LDA predicts that Mg2GeSe4 (Fd-3m) (at 1.5 GPa) has a calculated band gap of 0.00 eV. In experiments on Mg2GeSe4 (orthorhombic, Pnma) at ambient pressure, the band gap is 2.02 eV (single crystal).
r²SCAN predicts that cubic K₂YO₆I (Fm3̄m, No. 225) (biaxially strained by +2% in the (001) plane) (remark: without LO-TO splitting) has a highest Γ-point phonon frequency of 770 cm⁻¹.
HISS gives orthorhombic MnNi₅ (Cmmm, No. 65) (+1.12% [100]/[010] shear strain) a net magnetic moment μ of 1.54 μB/atom.
PET-OMAD-S (machine-learned potential) gives RbZnInBr6 (P312) a lowest ω_opt(Γ) (< 0 if imaginary) of 41.13 cm⁻¹.